{"compound": "amorphous gallium zinc oxide with an atomic Ga:Zn ratio of 5:1", "system": "O atom (bonded to 2 Ga and 1 Zn at 1.80 to 1.99 Å), undefected host, quenched structure no. 3", "method": "HSE06 on r2SCAN geometries", "remark": "such values missed their lab check; a learned potential made the glass", "C_Q (e²qQ/h) of ¹⁷O [MHz]": 5.19}
{"compound": "amorphous In-Ga-Zn-O (In:Ga:Zn = 5:1:6)", "system": "O atom (bonded to 2 In and 1 Zn; 3.65 Å from the defect) at an O vacancy holding one H (charge +1; as H on metal; the missing O was bonded to 3 In and 1 Zn; nearest metals Zn at 2.0 Å, In at 2.3 Å, In at 2.4 Å, In at 2.8 Å and In at 2.8 Å)", "method": "HSE06 on r2SCAN geometries", "remark": "such values missed their lab check; a learned potential made the glass", "C_Q (e²qQ/h) of ¹⁷O [MHz]": 4.37}
{"compound": "amorphous In-Ga-Zn-O (In:Ga:Zn = 3:2:1)", "system": "O atom (bonded to 3 In; 2.06 Å from the defect) at interstitial H (charge -1; as a hydroxyl; nearest metals Ga at 2.3 Å, Ga at 2.6 Å, Zn at 2.6 Å, Ga at 2.7 Å and In at 2.9 Å)", "method": "HSE06 on r2SCAN geometries", "remark": "such values missed their lab check; a learned potential made the glass; it may ionize in a larger cell; metals trap two of the electrons, and in HSE06 such forms are almost never as stable as charge +1", "C_Q (e²qQ/h) of ¹⁷O [MHz]": 4.68}
{"compound": "amorphous In-Ga-Zn oxide (In:Ga:Zn = 2:3:1)", "system": "O atom (bonded to 1 In, 1 Ga and 2 Zn at 1.96 to 2.12 Å), defect-free, quenched sample 3", "method": "HSE06 on r2SCAN geometries", "remark": "such values missed their lab check; a learned potential made the glass", "C_Q (e²qQ/h) of ¹⁷O [MHz]": -1.09}
{"compound": "low-density amorphous structure of InGaZnO₄ at 4.75 grams per cubic centimetre", "system": "O atom (bonded to 1 In and 2 Ga; 3.39 Å from the defect) at an O vacancy (charge +2; the missing O was bonded to 3 In and 1 Ga; nearest metals In at 2.0 Å, In at 2.2 Å, Ga at 2.4 Å, In at 2.8 Å and Zn at 3.6 Å)", "method": "HSE06 on r2SCAN geometries", "remark": "such values missed their lab check; a learned potential made the glass; includes a lasting rearrangement of the glass", "C_Q (e²qQ/h) of ¹⁷O [MHz]": 5.31}
{"compound": "amorphous indium gallium oxide with an atomic In:Ga ratio of 1:2", "system": "O atom (bonded to 2 In and 1 Ga; 2.57 Å from the defect) at interstitial H (charge +1; as a hydroxyl; nearest metals Ga at 2.3 Å, Ga at 2.7 Å, In at 2.7 Å, Ga at 2.8 Å and Ga at 2.9 Å)", "method": "LAK on r2SCAN geometries", "remark": "such values missed their lab check; a learned potential made the glass; includes a lasting rearrangement of the glass", "C_Q (e²qQ/h) of ¹⁷O [MHz]": 4.95}
{"compound": "amorphous In-Ga-Zn-O (In:Ga:Zn = 1:4:1)", "system": "O atom (bonded to 1 In and 3 Ga at 1.84 to 2.50 Å), undefected host, quenched structure no. 5", "method": "HSE06 on r2SCAN geometries", "remark": "such values missed their lab check; a learned potential made the glass", "C_Q (e²qQ/h) of ¹⁷O [MHz]": 2.95}
{"compound": "amorphous indium gallium oxide with an atomic In:Ga ratio of 1:5", "system": "O atom (bonded to 3 Ga; 2.47 Å from the defect) at interstitial H (charge -1; as H on metal; nearest metals Ga at 1.5 Å, Ga at 2.3 Å, Ga at 2.9 Å, Ga at 3.3 Å and In at 3.4 Å)", "method": "LAK on r2SCAN geometries", "remark": "such values missed their lab check; a learned potential made the glass; usually not the lowest form at this charge", "C_Q (e²qQ/h) of ¹⁷O [MHz]": 5.23}
{"compound": "amorphous indium gallium oxide with an atomic In:Ga ratio of 2:1", "system": "O atom (bonded to 2 In and 1 Ga; 2.98 Å from the defect) at interstitial H (charge -1; as H on metal; nearest metals Ga at 1.5 Å, In at 2.5 Å, Ga at 2.6 Å, Ga at 3.1 Å and In at 3.4 Å)", "method": "DFT-r2SCAN", "remark": "such values missed their lab check; a learned potential made the glass; usually not the lowest form at this charge; includes a lasting rearrangement of the glass", "C_Q (e²qQ/h) of ¹⁷O [MHz]": 5.09, "quadrupolar asymmetry": 0.07}
{"compound": "amorphous gallium zinc oxide with an atomic Ga:Zn ratio of 1:1", "system": "O atom (bonded to 2 Ga and 2 Zn at 1.88 to 2.11 Å), undefected host, quenched structure no. 3", "method": "DFT-r2SCAN", "remark": "such values missed their lab check; a learned potential made the glass; the sign means little, as η is near 1", "C_Q (e²qQ/h) of ¹⁷O [MHz]": -2.37, "quadrupolar asymmetry": 0.93}
{"compound": "amorphous indium zinc oxide with an atomic In:Zn ratio of 1:2", "system": "O atom (bonded to 2 In and 1 Zn at 1.98 to 2.08 Å), undefected host, quenched structure no. 6", "method": "HSE06 on r2SCAN geometries", "remark": "such values missed their lab check; a learned potential made the glass", "C_Q (e²qQ/h) of ¹⁷O [MHz]": -4.32}
{"compound": "amorphous Ga-Zn oxide (Ga:Zn = 2:1)", "system": "O atom (bonded to 2 Ga and 1 Zn; to 2 Ga and 2 Zn without the defect; 2.88 Å from the defect) at an O vacancy holding one H (charge -1; as H on metal; the missing O was bonded to 2 Ga and 1 Zn; nearest metals Ga at 1.4 Å, Zn at 1.8 Å, Ga at 2.2 Å, Ga at 3.1 Å and Ga at 3.2 Å)", "method": "HSE06 on r2SCAN geometries", "remark": "such values missed their lab check; a learned potential made the glass; metals trap two of the electrons", "C_Q (e²qQ/h) of ¹⁷O [MHz]": -5.25}
{"compound": "amorphous gallium zinc oxide with an atomic Ga:Zn ratio of 1:2", "system": "O atom (bonded to 1 Ga and 3 Zn; 3.76 Å from the defect) at an O vacancy holding one H (charge -1; as H on metal; the missing O was bonded to 1 Ga and 2 Zn; nearest metals Zn at 1.3 Å, Zn at 2.0 Å, Ga at 2.7 Å, Ga at 3.2 Å and Ga at 3.4 Å)", "method": "DFT-r2SCAN", "remark": "such values missed their lab check; a learned potential made the glass; metals trap two of the electrons, and in HSE06 such forms are almost never as stable as charge +1", "C_Q (e²qQ/h) of ¹⁷O [MHz]": -2.57, "quadrupolar asymmetry": 0.87}
{"compound": "non-crystalline Ga₂O₃", "system": "O atom (bonded to 3 Ga at 1.84 to 2.01 Å), undefected host, quenched structure no. 6", "method": "HSE06 on r2SCAN geometries", "remark": "such values missed their lab check; a learned potential made the glass", "C_Q (e²qQ/h) of ¹⁷O [MHz]": 6.31}
{"compound": "amorphous In-Ga-Zn-O (In:Ga:Zn = 1:2:1)", "system": "O atom (bonded to 3 In and 1 Zn; 3.49 Å from the defect) at interstitial H (charge -1; as a hydroxyl; nearest metals Ga at 2.5 Å, In at 2.7 Å, In at 3.0 Å, Ga at 3.1 Å and Zn at 3.1 Å)", "method": "LAK on r2SCAN geometries", "remark": "such values missed their lab check; a learned potential made the glass; it may ionize in a larger cell; metals trap two of the electrons, and in HSE06 such forms are almost never as stable as charge +1", "C_Q (e²qQ/h) of ¹⁷O [MHz]": 1.39}
{"compound": "amorphous indium zinc oxide with an atomic In:Zn ratio of 1:3", "system": "O atom (bonded to 4 Zn; 3.26 Å from the defect) (the lower in coupling of 2 such) at an O vacancy with one H 3.5 Å away (charge -1; as H on metal; the missing O was bonded to 1 In and 3 Zn; the metals nearest to the vacant site are Zn at 1.5 Å, Zn at 2.0 Å, Zn at 2.1 Å, In at 2.1 Å and In at 3.5 Å)", "method": "DFT-r2SCAN", "remark": "such values missed their lab check; a learned potential made the glass; it may ionize in a larger cell; metals trap two of the electrons, and in HSE06 such forms are almost never as stable as charge +1", "C_Q (e²qQ/h) of ¹⁷O [MHz]": -1.80, "quadrupolar asymmetry": 0.77}